Simulation summary

| compound | symmetry | case | theory | remark | result |
|---|---|---|---|---|---|
| CrAl4 | - | (101) film, about 12 Å thick ({215} on the underlying tetragonal axes) | vdW-DF-cx | doubtful | density of states within about 0.2 eV of the Fermi energy 0.521 states/eV per atom; spin polarisation near the Fermi level 4.18 %; highest spin magnetic moment among all atomic sites 2.097 Bohr magnetons |
| RhCo$_3$ | P6$_3$/mmc | (0001) surface plane, film thickness 6.1 Å | PBEsol | - | density of states within about 0.2 eV of the Fermi energy 1.343 states/eV per atom; highest spin magnetic moment among all atomic sites 1.795 Bohr magnetons |
| MgAg$_8$In$_2$ | C2/m | (1 0 0) surface plane, film thickness 14.3 Å | PBEsol | - | density of states within about 0.2 eV of the Fermi energy 0.347 states/eV per atom |
| Nb$_2$Rh$_3$Zn | P4/mmm | (1 1 0) surface plane, film thickness 8.1 Å | HISS | - | density of states within about 0.2 eV of the Fermi energy 0.620 states/eV per atom |
| V4WRu | P4/mmm | (110) surface, 8.4 Å film | PBEsol | - | density of states within about 0.2 eV of the Fermi energy 1.020 states/eV per atom |
| Ta$_2$WCu | - | slab model of the (110) surface, t ≈ 9 Å, outermost Cu atoms replaced with Pt | HISS | - | density of states within about 0.2 eV of the Fermi energy 0.601 states/eV per atom |
| Co$_5$Si | P4/mmm | (1 1 0) surface plane, film thickness 3.6 Å | HISS | doubtful: the cells may be in different spin or electronic states, so their differences needn't come from the stated change | density of states within about 0.2 eV of the Fermi energy 0.159 states/eV per atom; spin polarisation near the Fermi level 44.20 %; highest spin magnetic moment among all atomic sites 2.240 Bohr magnetons |
| Hf5Ru4Co | P4/mmm | (101) surface, 6.3 Å film | r²SCAN+rVV10 | - | density of states within about 0.2 eV of the Fermi energy 0.557 states/eV per atom |
| Ni$_5$Ge | Cmme | (1 1 0) surface plane, film thickness 6.0 Å | AM05 | - | density of states within about 0.2 eV of the Fermi energy 1.578 states/eV per atom; spin polarisation near the Fermi level -51.91 %; highest spin magnetic moment among all atomic sites 0.445 Bohr magnetons |
| TiNi$_2$Cu | P4/mmm | (1 1 0) surface plane, film thickness 8.6 Å | HSE06 | - | density of states within about 0.2 eV of the Fermi energy 0.372 states/eV per atom |
| Mn$_3$Si | Fm$\bar{3}$m | (1 1 0) surface plane, film thickness 7.9 Å | PBEsol | - | density of states within about 0.2 eV of the Fermi energy 1.116 states/eV per atom; spin polarisation near the Fermi level 14.62 %; highest spin magnetic moment among all atomic sites 1.866 Bohr magnetons |
| TaMo$_3$ | C2/m | - | r2SCAN | - | density of states within about 0.2 eV of the Fermi energy 0.431 states/eV per atom |
| LaIrSbO | P4/nmm | (1 0 0) surface plane, film thickness 8.4 Å | HSEsol+SOC | - | density of states within about 0.2 eV of the Fermi energy 0.183 states/eV per atom |
| ScSe5 | Cmcm | sheet, 1 layer | r²SCAN+rVV10+SOC | doubtful | density of states within about 0.2 eV of the Fermi energy 0.303 states/eV per atom |
| ScPd$_6$Sn$_2$ | P$\bar{6}$2m | (10$\bar{1}$0) surface plane, film thickness 19.4 Å | SCAN+rVV10 | - | density of states within about 0.2 eV of the Fermi energy 0.313 states/eV per atom |
| TaNbWSi6 | Fmm2 | (100) surface, 6.9 Å film | PBEsol | - | density of states within about 0.2 eV of the Fermi energy 0.650 states/eV per atom |
| Pd$_4$Cu$_3$Ga$_2$ | - | slab model of the (10$\bar{1}$0) surface, film thickness ~7 Å, plane indexed on the ordered lattice, Zn replacing the outermost Cu atoms | r2SCAN | doubtful | density of states within about 0.2 eV of the Fermi energy 0.361 states/eV per atom |
| W2GeSi3 | P21/m | (001) surface, 7.9 Å film | HSE03+SOC | - | density of states within about 0.2 eV of the Fermi energy 0.397 states/eV per atom |
| AuInBi | P6$_3$mc | (11$\bar{2}$0) surface plane, film thickness 9.0 Å | rMS-RPBEl | - | density of states within about 0.2 eV of the Fermi energy 0.359 states/eV per atom |
| Rh3Pd | P4/mmm | (110) surface, 5.7 Å film | PBEsol | - | density of states within about 0.2 eV of the Fermi energy 1.758 states/eV per atom |
| BaRhPdSb$_2$ | - | slab model of the (100) surface, film thickness ~9 Å, plane indexed on the ordered lattice, Ni replacing the outermost Rh atoms | mBEEF | doubtful | density of states within about 0.2 eV of the Fermi energy 0.555 states/eV per atom |
| Ag$_2$BrCl$_3$ | Pm | isolated sheet, number of layers: 2 | HSE06+D3(BJ) | - | density of states within about 0.2 eV of the Fermi energy 0.641 states/eV per atom |
| Nb$_2$Ru | - | slab model of the (001) surface, t ≈ 10 Å, outermost Nb atoms replaced with Al | HSE06 | - | density of states within about 0.2 eV of the Fermi energy 0.374 states/eV per atom |
| TiAl12 | Im-3 | (001) surface, 11.4 Å film | LDA | - | density of states within about 0.2 eV of the Fermi energy 0.507 states/eV per atom |